Simulation summary

- normal-density SiO2 continuous random network generated by bond switching, reaction Si-O + H2O → Si-OH + H-O of one molecule with one Si-O bond, scission of one 1.64 Å bond chosen for its low-energy product, with 4 O around the attacked silicon and 2 Si subtending 143° at the leaving oxygen: rev-vdW-DF2 on r²SCAN+rVV10 geometries (remark: not checked against measurements; the glass is a bond-switching model) insertion energy of the intact molecule from the gas phase to a site beside the bond in the empty glass -0.18 eV